Computed values

- Pd<sub>3</sub>Cu<sub>3</sub>Au<sub>2</sub> (Cmmm): OFR2 (remark: doubtful: it includes the strain energy of another functional's geometry) mixing energy relative to Pd<sub>3</sub>Cu<sub>5</sub> and Pd<sub>3</sub>Au<sub>5</sub> in the Cmmm structure -12.48 meV atom⁻¹